Within PET-MAD-S 1.6 (machine-learned potential), LaO$_{2}$Rb [R3m, No. 160] is found to have a c$_{11}$ of 145.8 GPa, a c$_{12}$ of 51.85 GPa, a c$_{13}$ of 22.64 GPa, a c$_{33}$ of 113.2 GPa and a c$_{44}$ of -8.65 GPa.
Within MACE-MPA-0 (machine-learned potential), InO$_{8}$ScW$_{2}$ [P$\bar{3}$m1, No. 164] is found to have a c$_{11}$ of 59.52 GPa, a c$_{12}$ of 45.63 GPa, a c$_{13}$ of 19.20 GPa, a c$_{33}$ of 24.34 GPa and a c$_{44}$ of -4.91 GPa.
Within PET-OMat-S (machine-learned potential), Fe$_{5}$Li [P4/mmm, No. 123] is found to have a c$_{11}$ of 257.4 GPa, a c$_{12}$ of 24.41 GPa, a c$_{13}$ of 51.18 GPa, a c$_{33}$ of 167.0 GPa and a c$_{44}$ of 39.09 GPa.
TlHCl [I4/mmm] was studied in DFT-LDA, where its c$_{11}$ equals 22.38 GPa, its c$_{12}$ equals 15.24 GPa, its c$_{13}$ equals -2.23 GPa, its c$_{33}$ equals 21.90 GPa and its c$_{44}$ equals -1.81 GPa.